First-principles data

We ran ωB97M-V//r2SCAN+rVV10 on the reaction O-Mn(C5H5)* + N2H4 → O-Mn(NHNH2)* + CpH (co-reactant's ligand exchange; following O-H* + MnCp2 → O-Mn(C5H5)* + CpH; the grafted Mn is bonded to one O and one OH of the surface) on α-cristobalite SiO2(101) surface with a single-silanol density of 4.9 nm⁻² (surface cell area 1.63 nm²) (remark: r2SCAN+rVV10 missed its lab check on barriers; the reference surface isn't in its lowest form) and found that its activation barrier (from the adsorbed state) is 1.36 eV and its transition-state energy (relative to the separated reactants) is 0.29 eV.